cristobalite-type boron arsenate, carbon replacing oxygen (C$_{\mathrm{O}}$), in the growth that favours it most by r2SCAN with HSE06 band edges (remark: further charges may be stable) -> defect formation energy with E$_{F}$ halfway between the VBM and CBM 6.29 eV